First-principles data

Within MACE-MPA-0+D3(BJ) (machine-learned potential), Zr2Hf3S2Se8 (space group No. 8) is found to have a formation energy from the elements of -1.43 eV/atom.

Within rMS-RPBEl, a neutral W vacancy in Rb2WClBr5 (space group I4mm) (36-atom cell) (remark: doubtful: a missing or small moment may come from starting with too little spin, or none) is found to have a density of electronic states g(E) within roughly 0.4 eV on either side of the Fermi level of 0.645 states/eV per atom.

Within HLE17, MgAl2Se4 (space group R-3m) is found to have a harmonic mean of the directional hole effective masses of 1.040 m_0.

Within HISS, B4CO4(110) surface (space group No. 82) (4.0 Å film) is found to have an electron affinity (EA) of 3.21 eV.

Ga at the Pb position (Ga_{Pb}) (site 2 of 3) in Pb4SSe3 (space group No. 44) (1 in 16) was studied in GGA-PBEsol, where its energy of substitution equals 0.83 eV.

Within MACE-MPA-0 (machine-learned potential), the (100) surface of Ti4TaN4 (space group I4/m) (6.6 Å film) is found to have a surface energy γ of 2.04 J/m2.

A neutral Ga monovacancy (V_{Ga}) in GaIn2Se3 (space group No. 12) (36-atom cell) was studied in rVV10, where its net μ_spin per cell equals 0.997 μB and its largest local magnetic moment (spin contribution) equals 0.382 μB.

Within GGA-PBEsol, the (11-20) surface of MnFe2Ni (space group R-3m) (3.6 Å film) (remark: doubtful) is found to have a WF of 4.23 eV.

Within HSE06 hybrid DFT, a neutral Sb vacancy in CoNi2InSb (space group P-6m2) (30-atom cell, from the pure elements) (remark: doubtful: it includes the strain energy of another functional's geometry) is found to have an energy of formation of -2.48 eV.

Within PET-OMat-S (machine-learned potential), Nb at the Ta position (Nb_{Ta}) in Sn3TaS7Se (space group No. 156) (1 in 4) (remark: doubtful: it includes the strain energy of another functional's geometry) is found to have an energy of substitution of 0.05 eV.

Zr at the In position (Zr_{In}) in wolframite-type indium vanadate (1 in 4) was studied in r2SCAN meta-GGA, where its net μ_spin per cell equals 1 μB and its largest local magnetic moment (spin contribution) equals 0.711 μB.

Sn3Ge3Si (space group No. 8) was studied in DFT-LDA (remark: doubtful: it includes the strain energy of another functional's geometry), where its formation energy from the elements equals 0.07 eV/atom.

Within HISS, Ni2Co2Ru (space group No. 12) is found to have a net magnetization of 1.48 μB/atom.

Within PET-OMAD-S (machine-learned potential), ScZrZn2 (space group P4/mmm) (remark: without LO-TO splitting) is found to have a top zone-centre optical mode of 209 cm^-1.

Within SevenNet-0 (machine-learned potential), Ni3ZnMg4O8 (space group No. 187) is found to have an atomic volume of 11.5 Å³/atom.

Ga3ZnTi2 (space group No. 10) was studied in PET-OMAD-S (machine-learned potential), where its atomic volume equals 14.9 Å³/atom.